First-principles data

[r2SCAN+rVV10] monoclinic Au5Pd5Mg2 [C2/m, No. 12]: density of states within about 0.4 eV of the Fermi level = 0.347 states/eV per atom
[DFT-LDA] tetragonal Ag2Mg6Sr [P4/mmm, No. 123]: density of states within about 0.4 eV of the Fermi level = 0.429 states/eV per atom
[DFT (r2SCAN)] trigonal Cu4Pd7Ti [P-3m1, No. 164]: density of states within about 0.4 eV of the Fermi level = 0.587 states/eV per atom
[hybrid DFT (HSE06)] tetragonal Al6AuBa [P4/mmm, No. 123], Ga substituting for Al (5-fold site), 1-in-24 replacement: density of states within about 0.4 eV of the Fermi level = 0.216 states/eV per atom
[rev-vdW-DF2] cubic Ru4YLa [F-43m, No. 216], neutral vacant Y site, 24-atom host supercell: density of states within about 0.4 eV of the Fermi level = 1.292 states/eV per atom
[DFT (PBEsol)] tetragonal Al4Fe2Sc [I4/mmm, No. 139]: density of states within about 0.4 eV of the Fermi level = 0.616 states/eV per atom, spin polarisation near the Fermi level = -5.00 %, largest spin moment on one atom = 1.577 μB
[hybrid DFT (HSE06)] cubic Cu3AsS4 [P-43m, No. 215], Ir substituting for Cu, 1-in-12 replacement: density of states within about 0.4 eV of the Fermi level = 0.176 states/eV per atom
[DFT (r2SCAN)] tetragonal IrSr2N2 [I4/mmm, No. 139]: density of states within about 0.4 eV of the Fermi level = 0.571 states/eV per atom
[DFT (PBEsol)] WPd12Sn3 [P4/mmm], neutral W-on-Sn antisite (site 2 of 2), 32-atom cell: density of states within about 0.4 eV of the Fermi level = 0.678 states/eV per atom
[DFT (PBEsol)] orthorhombic Sc5Te2 [Cmcm, No. 63], neutral Te interstitial, 28-atom host supercell: density of states within about 0.4 eV of the Fermi level = 0.942 states/eV per atom
[vdW-DF2] cubic Ga2Ti3O [P4132, No. 213]: density of states within about 0.4 eV of the Fermi level = 0.486 states/eV per atom
[DFT (r2SCAN)] orthorhombic IrYSi [Pnma, No. 62], neutral vacant Si site, 24-atom host supercell: density of states within about 0.4 eV of the Fermi level = 0.454 states/eV per atom
[MS2] monoclinic Ge3Te4 [C2/m, No. 12]: density of states within about 0.4 eV of the Fermi level = 0.436 states/eV per atom
[MN15-L] InGaS2 [I4/mcm]: density of states within about 0.4 eV of the Fermi level = 0.098 states/eV per atom
[rev-vdW-DF2] Mg4HfZrPb2 [P4/mmm]: density of states within about 0.4 eV of the Fermi level = 0.509 states/eV per atom
[DFT (PBEsol)] hexagonal AlGaPt2Zr2 [P-6m2, No. 187], Hg substituting for Ga, 1-in-6 replacement: density of states within about 0.4 eV of the Fermi level = 0.573 states/eV per atom